Computed values

With harmonic transition-state theory on r2SCAN+rVV10//rev-vdW-DF2, we obtain for O₂_ad → 2 O_ad on Rh(111) with a preadsorbed O layer of 9.9 atoms nm⁻² (1.01 nm² cell) (remark: the same calculation in rev-vdW-DF2 missed its lab check on clean surfaces' barriers; the layer rearranges into a higher form than its reference, and a lower one may exist; the search may have missed a lower arrangement of the layer; the slab's lower magnetic state isn't used) a lg(k_fwd/s⁻¹) at 200 °C of 6.4, a lg(k_fwd/s⁻¹) at 300 °C of 7.5, a lg(k_fwd/s⁻¹) at 400 °C of 8.3 and a log10 k_b (s⁻¹ per site, unit coverages) at 300 °C of -6.3.
Calculations on the reaction BH2N(C(CH3)(NCH3))(CH3)* → Me-amd* + BH2* on Ru(10-11) (Me-amd: N,N'-dimethylacetamidinate) with harmonic transition-state theory on RPBE//rev-vdW-DF2 yield a lg(k_fwd/s⁻¹) at 200 °C of 2.4, a lg(k_fwd/s⁻¹) at 300 °C of 4.4, a lg(k_fwd/s⁻¹) at 400 °C of 5.8, a log10 k_b (s⁻¹ per site, unit coverages) at 300 °C of 2.6 and a log10 γ at 300 °C, γ = reaction probability per gas-surface collision of -1.5.
Calculations on H abstraction from adsorbed AlH₃(N(CH₃)₃), giving AlH₂(N(CH₃)₃)* + H*, on Mo(110) with harmonic transition-state theory on r2SCAN+rVV10//rev-vdW-DF2 (remark: the same calculation in rev-vdW-DF2 missed its lab check on barriers; it probably has a faster way to split) yield a lg(k_fwd/s⁻¹) at 200 °C of 12.6, a lg(k_fwd/s⁻¹) at 300 °C of 12.7, a lg(k_fwd/s⁻¹) at 400 °C of 12.7, a log10 k_b (s⁻¹ per site, unit coverages) at 300 °C of 10.6 and a log10 γ at 300 °C, γ = reaction probability per gas-surface collision of 0.0.
With harmonic transition-state theory on optB88-vdW//rev-vdW-DF2, we obtain for the elementary step CH₂CH* + * → CH₂* + CH* on Ir(111) (remark: the same calculation in rev-vdW-DF2 missed its lab check on barriers) a lg(k_fwd/s⁻¹) at 200 °C of 1.2, a lg(k_fwd/s⁻¹) at 300 °C of 3.3, a lg(k_fwd/s⁻¹) at 400 °C of 4.9 and a log10 k_b (s⁻¹ per site, unit coverages) at 300 °C of 0.9.
Calculations on the formation of AlCl* and acac* from Al(acac)Cl* on the Al/Rh-terminated (110) face of RhAl (acac: acetylacetonate) with harmonic transition-state theory on RPBE//rev-vdW-DF2 (remark: no saddle was found on the path) yield a lg(k_fwd/s⁻¹) at 200 °C of 7.6, a lg(k_fwd/s⁻¹) at 300 °C of 8.9, a lg(k_fwd/s⁻¹) at 400 °C of 9.8 and a log10 k_b (s⁻¹ per site, unit coverages) at 300 °C of 13.1.
Calculations on Ti(NH₃)Br₄* → TiBr₄* + NH₃* on N/Ti-terminated TiN(100) with harmonic transition-state theory on RPBE//rev-vdW-DF2 (remark: only an estimate, as no saddle converged) yield a lg(k_fwd/s⁻¹) at 200 °C of 9.4, a lg(k_fwd/s⁻¹) at 300 °C of 10.3 and a lg(k_fwd/s⁻¹) at 400 °C of 11.0.
Calculations on the surface step C₂H₂* + O* → CHC* + OH* on the (111) face of copper with harmonic transition-state theory on rev-vdW-DF2 (remark: this method missed its lab check on barriers) yield a log10 k_fwd (s⁻¹ per site, unit coverages) at 200 °C of 2.8, a log10 k_fwd (s⁻¹ per site, unit coverages) at 300 °C of 4.7, a log10 k_fwd (s⁻¹ per site, unit coverages) at 400 °C of 6.1 and a log10 k_b (s⁻¹ per site, unit coverages) at 300 °C of 4.4.
Calculations on the decomposition of Si₃H₈* to SiH₃SiH₂* + SiH₃* on Si-terminated CoSi₂(111) with an overlayer of 16.1 Si atoms nm⁻² (1.12 nm² cell) with harmonic transition-state theory on optB88-vdW//rev-vdW-DF2 (remark: the same calculation in rev-vdW-DF2 missed its lab check on clean surfaces' barriers) yield a lg(k_fwd/s⁻¹) at 200 °C of 1.5, a lg(k_fwd/s⁻¹) at 300 °C of 3.3, a lg(k_fwd/s⁻¹) at 400 °C of 4.6, a log10 k_b (s⁻¹ per site, unit coverages) at 300 °C of -6.7 and a log10 γ at 300 °C, γ = reaction probability per gas-surface collision of -8.3.
With harmonic transition-state theory on rev-vdW-DF2, we obtain for cleavage of bromine from surface-bound SiBr₂CH₃, with SiBrCH₃ and Br both staying adsorbed, on Mo₃Si(110) terminated by silicon (remark: this method missed its lab check on barriers) a lg(k_fwd/s⁻¹) at 200 °C of 10.8, a lg(k_fwd/s⁻¹) at 300 °C of 11.1, a lg(k_fwd/s⁻¹) at 400 °C of 11.4 and a log10 k_b (s⁻¹ per site, unit coverages) at 300 °C of 10.9.
Calculations on bond scission in Mo(NH)(PF₃)₂* to give Mo(PF₃)₂* and NH* on a β-Mo₂N(001) slab terminated by Mo and N atoms with harmonic transition-state theory on RPBE//rev-vdW-DF2 yield a lg(k_fwd/s⁻¹) at 200 °C of 4.5, a lg(k_fwd/s⁻¹) at 300 °C of 6.1, a lg(k_fwd/s⁻¹) at 400 °C of 7.1 and a log10 k_b (s⁻¹ per site, unit coverages) at 300 °C of 9.0.
With harmonic transition-state theory on r2SCAN+rVV10//rev-vdW-DF2, we obtain for the reaction SiCl* + H* → HCl* + Si* on Si-terminated C49-TiSi2(021) (axes a < c < b) (remark: the same calculation in rev-vdW-DF2 missed its lab check on barriers) a log10 k_fwd (s⁻¹ per site, unit coverages) at 200 °C of -6.7, a log10 k_fwd (s⁻¹ per site, unit coverages) at 300 °C of -3.1, a log10 k_fwd (s⁻¹ per site, unit coverages) at 400 °C of -0.7 and a log10 k_b (s⁻¹ per site, unit coverages) at 300 °C of 10.0.
With harmonic transition-state theory on RPBE//rev-vdW-DF2, we obtain for scission of chemisorbed SiF₂I₂ into adsorbed SiF₂I and adsorbed I on CsCl-type RuSi(110) with Ru/Si termination (remark: an adsorbed state has a lower form, perhaps behind a barrier; it probably has a faster way to split; the reactant is unbound in this method, so this means little) a lg(k_fwd/s⁻¹) at 200 °C of 10.8, a lg(k_fwd/s⁻¹) at 300 °C of 11.3 and a lg(k_fwd/s⁻¹) at 400 °C of 11.6.
Calculations on the surface reaction AlFI₂_ads → AlFI_ads + I_ads on CoAl(110), Al/Co termination with harmonic transition-state theory on r2SCAN+rVV10//rev-vdW-DF2 (remark: the same calculation in rev-vdW-DF2 missed its lab check on barriers; an adsorbate has partly split; the slab's lower magnetic state isn't used) yield a lg(k_fwd/s⁻¹) at 200 °C of 9.9, a lg(k_fwd/s⁻¹) at 300 °C of 10.4 and a lg(k_fwd/s⁻¹) at 400 °C of 10.7.
With harmonic transition-state theory on RPBE//rev-vdW-DF2, we obtain for *CH₃C(CH₃)N → *CH₃C(CH₂)N + *H on theta-CuAl₂(001) (Al-terminated) a lg(k_fwd/s⁻¹) at 200 °C of 5.1, a lg(k_fwd/s⁻¹) at 300 °C of 6.5, a lg(k_fwd/s⁻¹) at 400 °C of 7.6 and a log10 k_b (s⁻¹ per site, unit coverages) at 300 °C of 6.9.
Calculations on the surface reaction Al(CH₃)₃Cl(ads) + NiCl(ads) → Al(CH₃)₂Cl(ads) + Ni(CH₃)Cl(ads) on Al/Ni-terminated NiAl(110) with harmonic transition-state theory on rev-vdW-DF2 (remark: this method missed its lab check on barriers; the path may rise further; only an estimate, as no saddle converged) yield a log10 k_fwd (s⁻¹ per site, unit coverages) at 200 °C of 9.4, a log10 k_fwd (s⁻¹ per site, unit coverages) at 300 °C of 10.1, a log10 k_fwd (s⁻¹ per site, unit coverages) at 400 °C of 10.5 and a log10 k_b (s⁻¹ per site, unit coverages) at 300 °C of 2.0.
With harmonic transition-state theory on RPBE//rev-vdW-DF2, we obtain for TaCl₂* + H* → TaCl* + HCl* on the N-terminated ε-TaN(10-11) surface (remark: freeing the products takes more than this barrier; probably too high; only an estimate, as no saddle converged; a reactant or product has no intact minimum) a log10 k_fwd (s⁻¹ per site, unit coverages) at 200 °C of -12.2, a log10 k_fwd (s⁻¹ per site, unit coverages) at 300 °C of -7.3 and a log10 k_fwd (s⁻¹ per site, unit coverages) at 400 °C of -3.9.
Calculations on cleavage of fluorine from surface-bound Al(CH₃)F₂, with Al(CH₃)F and F both staying adsorbed, on RuAl(100) terminated by aluminum with harmonic transition-state theory on RPBE//rev-vdW-DF2 yield a lg(k_fwd/s⁻¹) at 200 °C of 3.3, a lg(k_fwd/s⁻¹) at 300 °C of 5.1, a lg(k_fwd/s⁻¹) at 400 °C of 6.4, a log10 k_b (s⁻¹ per site, unit coverages) at 300 °C of 9.8 and a log10 γ at 300 °C, γ = reaction probability per gas-surface collision of 0.0.
With harmonic transition-state theory on optB88-vdW//rev-vdW-DF2, we obtain for cleavage of oxygen from surface-bound HCHO, with CH₂ and O both staying adsorbed, on TaSi₂(10-12) terminated by silicon (remark: the same calculation in rev-vdW-DF2 missed its lab check on barriers; the surface itself rearranges) a lg(k_fwd/s⁻¹) at 200 °C of 5.4, a lg(k_fwd/s⁻¹) at 300 °C of 6.8, a lg(k_fwd/s⁻¹) at 400 °C of 7.8, a log10 k_b (s⁻¹ per site, unit coverages) at 300 °C of -6.1 and a log10 γ at 300 °C, γ = reaction probability per gas-surface collision of 0.0.
Calculations on the decomposition of adsorbed Al(Me-amd)I to adsorbed Al(Me-amd) and adsorbed I on IrAl(110) terminated by both Al and Ir (Me-amd: N,N'-dimethylacetamidinate) with harmonic transition-state theory on rev-vdW-DF2 (remark: this method missed its lab check on barriers) yield a lg(k_fwd/s⁻¹) at 200 °C of 11.4, a lg(k_fwd/s⁻¹) at 300 °C of 11.6, a lg(k_fwd/s⁻¹) at 400 °C of 11.7 and a log10 k_b (s⁻¹ per site, unit coverages) at 300 °C of 8.6.
With harmonic transition-state theory on optB88-vdW//rev-vdW-DF2, we obtain for cleavage of chlorine from surface-bound SiCl₃CH₃, with SiCl₂CH₃ and Cl both staying adsorbed, on NiSi₂(111) terminated by silicon (remark: the same calculation in rev-vdW-DF2 missed its lab check on barriers) a lg(k_fwd/s⁻¹) at 200 °C of 5.3, a lg(k_fwd/s⁻¹) at 300 °C of 6.5, a lg(k_fwd/s⁻¹) at 400 °C of 7.3, a log10 k_b (s⁻¹ per site, unit coverages) at 300 °C of -1.4 and a log10 γ at 300 °C, γ = reaction probability per gas-surface collision of -5.4.
Calculations on the elementary step MoO₂Br₂* → MoO₂Br* + Br* on Si-terminated MoSi₂(10-11) (hexagonal phase) with harmonic transition-state theory on rev-vdW-DF2 (remark: this method missed its lab check on barriers) yield a lg(k_fwd/s⁻¹) at 200 °C of 11.9, a lg(k_fwd/s⁻¹) at 300 °C of 12.0, a lg(k_fwd/s⁻¹) at 400 °C of 12.0 and a log10 γ at 300 °C, γ = reaction probability per gas-surface collision of 0.0.